{"compound": "a regular Si atom (as a self-trapping site) near the interface of La-doped HfO2/SiO2 on Si(001)", "system": "0.6 Å into the amorphous HfO2 from interface 2, the first interface of SiO2 with HfO2, at a site bonded to 4 O", "method": "HSE06 hybrid DFT", "remark": "one site in one model; shallow levels aren't counted", "stable charge across the gap of Si [e]": 0.00}
{"compound": "indium gallium oxide (amorphous, 3 In per 1 Ga)", "system": "Ga atom (bonded to 4 O; 3.43 Å from the defect) at an O vacancy (charge +2; the missing O was bonded to 2 In and 2 Ga; nearest metals Ga at 2.3 Å, In at 2.3 Å, Ga at 2.4 Å, In at 2.6 Å and Ga at 3.4 Å)", "method": "r2SCAN meta-GGA", "remark": "not checked against measurements; a learned potential made the glass; includes a lasting rearrangement of the glass; without the cell's charged background, about 0.2 eV higher per unit of positive charge; with the core hole its sign may differ", "initial-state Ga 1s binding-energy shift (relative to its element's mean in the defect-free film) [eV]": 0.33, "initial-state Ga 1s binding-energy shift (relative to the same atom without the defect) [eV]": 0.07}
{"compound": "InN (space group P63mc) doped with 2.0×10²¹ cm⁻³ O (6.25% of the N sublattice)", "system": "neutral dopants in a periodic supercell, undoped r2SCAN lattice parameters, without SOC", "method": "TASK on r²SCAN geometries", "remark": "the same calculation in HSE06 missed its lab check", "optical effective mass along c (undoped host with as many electrons in rigid bands) [m_e]": 0.498, "optical effective mass perpendicular to c (undoped host with as many electrons in rigid bands) [m_e]": 0.539}
{"compound": "In2O3 (amorphous)", "system": "O atom (neighbours In at 2.08 Å (which has 5 O), In at 2.20 Å (6 O), In at 2.29 Å (5 O), In at 2.45 Å (6 O); 2.32 Å from the defect) at an O vacancy (charge +2; the missing O was bonded to 4 In; nearest metals In at 2.5 Å, In at 2.5 Å, In at 2.5 Å, In at 2.7 Å and In at 3.5 Å)", "method": "r²SCAN with a full core hole", "remark": "such values missed their lab check; a learned potential made the glass", "shift of the onset of the O K-edge absorption (relative to the same atom without the defect) [eV]": -0.75, "shift of the centroid of the O K-edge absorption (relative to the same atom without the defect) [eV]": -0.32}
{"compound": "CH3C overlayer on the Al/Cu-terminated θ-CuAl2(101) surface", "system": "simulation cell of 1.41 nm² in the surface plane", "method": "rev-vdW-DF2", "remark": "the surface itself rearranges; at best metastable in rev-vdW-DF2", "work function (7.1 per nm²) [eV]": 3.99, "mean Bader charge per adsorbate (7.1 per nm²) [e]": -1.73}
{"compound": "added Ag atom in a-SiN:H (H content 20 at.%)", "system": "charge q = 0, average of all cells", "method": "r2SCAN meta-GGA", "remark": "the glass is a bond-switching model", "Bader charge of Ag (at the start of migration) [e]": 0.21, "net spin moment (at the start of migration) [μB]": 1, "distance from Ag to its nearest atom (at the start of migration) [Å]": 2.34, "strain energy of the glass (at the start of migration) [eV]": 0.98}
{"compound": "O vacancy near the interface of orthorhombic HfO2(100) on amorphous Al2O3", "system": "d = 0.1 Å from interface 2 into a-Al2O3, first shell 2 Al / 2 Hf", "method": "HISS", "remark": "one site in one model; the same calculation in HSE06 missed its lab check", "effective correlation energy U (charge 0) [eV]": 1.30, "effective correlation energy U (charge -1) [eV]": 0.09}
{"compound": "β-Si3N4(0001) with NH2 and NH coverages of 6.0 and 6.0 nm⁻²", "system": "band of the antisymmetric N-H stretch of hydrogen-bonded NH2 bonded to Si (one mode per cell) at the reacting site after the step Ru(chd)(CO)3 → Ru(chd)(CO)2* + CO (chd = 1,3-cyclohexadiene), lateral cell size 1.5 nm²", "method": "r²SCAN+rVV10", "remark": "the product may have lower forms", "mean length of the stretching bonds [Å]": 1.008, "Cartesian force constant between the bond's two atoms (along the bond) [eV/Å²]": 42.9, "hydrogen-bond length from H to N or O [Å]": 2.19}